Computed values

r2SCAN+rVV10 predicts that tetragonal In2SnTe [I-42d] (at 300 K) has a phonon frequency below which 50% of the heat is carried for a grain size of 100 nm of 36 cm-1 and a phonon frequency below which 90% of the heat is carried for a grain size of 100 nm of 86 cm-1. r²SCAN predicts that Ag2AlBO4 [I-4] (at 600 K) has a phonon frequency below which 50% of the heat is carried for a grain size of 100 nm of 164 cm-1 and a phonon frequency below which 90% of the heat is carried for a grain size of 100 nm of 450 cm-1. r²SCAN gives orthorhombic Y2GaSbO7 [Imma] (at 300 K) a phonon frequency below which 50% of the heat is carried for a grain size of 100 nm of 81 cm-1 and a phonon frequency below which 90% of the heat is carried for a grain size of 100 nm of 327 cm-1. r²SCAN predicts that tetragonal arsenic pentoxide (at 600 K) has a phonon frequency below which 50% of the heat is carried for a grain size of 100 nm of 96 cm-1 and a phonon frequency below which 90% of the heat is carried for a grain size of 100 nm of 275 cm-1. r²SCAN gives MgAl2S4 [Fd-3m] (at 600 K) a phonon frequency below which 50% of the heat is carried for a grain size of 100 nm of 91 cm-1 and a phonon frequency below which 90% of the heat is carried for a grain size of 100 nm of 262 cm-1. r²SCAN gives tetragonal La2Hf2O5Se2 [I4/mmm] (at 600 K) a phonon frequency below which 50% of the heat is carried for a grain size of 100 nm of 78 cm-1 and a phonon frequency below which 90% of the heat is carried for a grain size of 100 nm of 322 cm-1. r²SCAN predicts that monoclinic Gd3SbO3 [C2/m] (at 600 K) has a phonon frequency below which 50% of the heat is carried for a grain size of 100 nm of 52 cm-1 and a phonon frequency below which 90% of the heat is carried for a grain size of 100 nm of 164 cm-1. r²SCAN gives Gd4Hf3O12 [P-1] (at 600 K) a phonon frequency below which 50% of the heat is carried for a grain size of 100 nm of 65 cm-1 and a phonon frequency below which 90% of the heat is carried for a grain size of 100 nm of 173 cm-1. r2SCAN+rVV10 predicts that In3AsTe3 [Cm] (at 600 K) has a phonon frequency below which 50% of the heat is carried for a grain size of 100 nm of 37 cm-1 and a phonon frequency below which 90% of the heat is carried for a grain size of 100 nm of 63 cm-1. r²SCAN predicts that orthorhombic ordered Ba1.5Ca0.5Si [Ibam] (at 600 K) has a phonon frequency below which 50% of the heat is carried for a grain size of 100 nm of 44 cm-1 and a phonon frequency below which 90% of the heat is carried for a grain size of 100 nm of 150 cm-1. r²SCAN gives orthorhombic CsBiNb2O7 [Pmc21] (at 300 K) a phonon frequency below which 50% of the heat is carried for a grain size of 100 nm of 54 cm-1 and a phonon frequency below which 90% of the heat is carried for a grain size of 100 nm of 487 cm-1. r²SCAN predicts that monoclinic BiScO3 (bismuth scandate) [C2/c] (at 600 K) has a phonon frequency below which 50% of the heat is carried for a grain size of 100 nm of 62 cm-1 and a phonon frequency below which 90% of the heat is carried for a grain size of 100 nm of 303 cm-1. r2SCAN+rVV10 gives hexagonal CrW3S8 [P-6m2] (at 600 K) a phonon frequency below which 50% of the heat is carried for a grain size of 100 nm of 113 cm-1 and a phonon frequency below which 90% of the heat is carried for a grain size of 100 nm of 159 cm-1. r²SCAN gives orthorhombic perovskite praseodymium indate (at 600 K) a phonon frequency below which 50% of the heat is carried for a grain size of 100 nm of 61 cm-1 and a phonon frequency below which 90% of the heat is carried for a grain size of 100 nm of 368 cm-1. r²SCAN gives CoGa3 [P42/mnm] (at 600 K) a phonon frequency below which 50% of the heat is carried for a grain size of 100 nm of 67 cm-1 and a phonon frequency below which 90% of the heat is carried for a grain size of 100 nm of 250 cm-1. r²SCAN gives triclinic BaZnP2O7 (barium zinc pyrophosphate) [P-1] (at 300 K) a phonon frequency below which 50% of the heat is carried for a grain size of 100 nm of 57 cm-1 and a phonon frequency below which 90% of the heat is carried for a grain size of 100 nm of 232 cm-1.